DFT results

tantalum phosphide (TaP) (space group No. 187) was studied in DFT-r2SCAN, where its enthalpy of formation equals -1.0 eV per atom.

The (101) face of Bi2Zn2Cs (space group I4/mmm, #139) was studied in DFT-r2SCAN, where its E$_{surf}$ equals 0.3 J m⁻².

Ba$_3$SSn (space group No. 62) (temperature: 600, bands: hse06, carriers: holes, doping: 19) was studied in AMSET without the carriers' screening of phonons (r2SCAN's bands fitted to HSE06's, with spin-orbit coupling), where its S (AMSET, p = 10¹⁹ cm⁻³, T = 600 K) equals 505 μV/K, its maximum p-type power factor at 600 K from AMSET equals 2.4 μW/(cm K²), its (S²σ)_max for hole doping along the highest-PF axis (AMSET, T = 600 K) equals 3.2 μW/(cm K²), its p-type power factor anisotropy at 600 K (AMSET, best-axis peak over worst-axis value at the same doping) equals 1.9 and its figure of merit zT at 600 K and optimal hole doping, using an assumed value of κ$_l$ equals 0.14.

Within r2SCAN, harmonic, scandium tungstate (Sc$_2$W$_3$O$_{12}$) (space group No. 60) is found to have a softest optical mode frequency at the Γ point (r2SCAN, negative for an unstable mode) of 28 1/cm, a highest q = 0 phonon frequency from the analytic part of the r2SCAN dynamical matrix of 1031 1/cm, a lowest r2SCAN phonon frequency at zone-boundary points q = G/2 (negative if imaginary) of 17 1/cm, a largest imaginary phonon frequency (r2SCAN, given as negative, 0 if none) of 0 1/cm, a maximum phonon wavenumber at the r2SCAN level of 1031 1/cm and an avg. phonon freq. (DFT, r2SCAN) of 384 1/cm.